Calculated properties

rev-vdW-DF2 on r2SCAN+rVV10 geometries predicts that the reaction Si-O + H2O → Si-OH + H-O of one molecule with one Si-O bond in HfSiO4 in the amorphous state (for cleavage of an individual 1.59 Å Si–O bond chosen for a low-lying transition state, target Si bearing 4 O, departing O shared by 1 Si and 1 Hf, bridging angle 117°) (remark: barely checked against measurements; a learned potential made the glass; other bonds change too; probably about 0.2 eV too low, to judge by coupled cluster on molecules; the search is unsure in glasses with a metal; includes the molecule's move from another atom, where it may react more easily; the attacked bond doesn't fully break) has a ΔE‡ relative to the molecule's lowest minimum beside the bond of 1.37 eV.
ωB97M-V//r2SCAN+rVV10 with a CCSD(T) cluster correction predicts that the reaction GeH2(g) + H* → GeH3* (insertion in a surface bond) at a surface Ge atom on H-terminated Ge(111) (A = 1.25 nm² per surface cell) (remark: not checked against measurements; a barrierless path may exist) has a surface reaction barrier from the adsorbed reactant, E_act of 0.10 eV, an apparent activation energy (TS relative to the separated reactants) of -0.53 eV and an activation energy for the back reaction of 1.72 eV.
HSE06-D3(BJ)//r2SCAN+rVV10 predicts that the reaction O-Si(nPr)(OMe)2* + H2O → O-Si(nPr)(OH)(OMe)* + MeOH (co-reactant's ligand exchange; following O-H* + Si(nPr)(OMe)3 → O-Si(nPr)(OMe)2* + MeOH; the grafted Si is bonded to one O of the surface) on hydroxylated α-cristobalite SiO2(101) with 4.9 single silanols per nm² (A = 1.63 nm² per surface cell) (remark: r2SCAN+rVV10 missed its lab check on barriers; a higher saddle may lie on the way) has a surface reaction barrier from the adsorbed reactant, E_act of 1.46 eV, an apparent activation energy (TS relative to the separated reactants) of 0.75 eV and a ΔE‡_rev (adsorbed products) of 1.16 eV.
optB88-vdW//r2SCAN+rVV10 predicts that the reaction [C2H3O2]* + Hf(NEtMe)4 → NEtMe* + [C2H3O2]Hf(NEtMe)3 (Hf(NEtMe)4 = tetrakis(ethylmethylamido)hafnium) at a full inhibitor layer of acetic acid (bound by AcOH + NH2* → C2H3O2* + NH3; 4.3 per nm²) on amorphous Si3N4 with 4.3 NH2 and 4.3 NH per nm² (1.16 nm² cell) (remark: not checked against measurements; crowded by its periodic images; from a constrained structure, not a true saddle; its edge-sharing tetrahedra may be unusually reactive; one patch of a glass that a learned potential made; the slab has a lower form) has an E_TS − E_IS, with the adsorbed state as initial state (IS) of 2.69 eV.